Simulation summary

Calculations on a defect pair of Mg-site B and a H interstitial (B_Mg–H_i) in rock salt magnesium oxide (charge +2, atom: Mg with 6 O at 1.99 to 2.18 Å and 1 B at 2.42 Å, 2.4 Å from the defect) with PBEsol ΔSCF on r2SCAN geometries (remark: such values missed their lab check, which had only other elements; the frozen core may make Mg's shifts 10 to 20% too large) yield a core-level Mg 2p binding-energy shift (relative to the perfect crystal) of 1.03 eV.